crystal, functional, remark, log10 k_des (s⁻¹) at 200 °C, log10 k_des (s⁻¹) at 300 °C, log10 k_des (s⁻¹) at 400 °C
adsorbed BH2Cl on Mo(111), detailed balance with unit sticking on RPBE//rev-vdW-DF2, "the same calculation in rev-vdW-DF2 missed its lab check on binding energies; some starts fell apart, so it may be short-lived", -2.7, 0.7, 3.0
NO* on Si-terminated t-MoSi2(112), detailed balance with unit sticking on rev-vdW-DF2, this method missed its lab check on binding energies; the surface itself rearranges, -9.2, -4.6, -1.4
adsorbed BH2F on Rh(111), detailed balance with unit sticking on r²SCAN+rVV10//rev-vdW-DF2, "the same calculation in rev-vdW-DF2 missed its lab check on binding energies; some starts fell apart, so it may be short-lived; the slab's lower magnetic state isn't used", 12.5, 12.5, 12.5